DFT results

La5Ni2Ir3 in Immm, wavelength: 2000, thickness: 10; r2SCAN+rVV10; chroma C* 1; planar-surface αs 43 %; visible light transmittance of a 10 nm thick film 20 %; width of the photon-energy interval showing hyperbolic behaviour 0.00 eV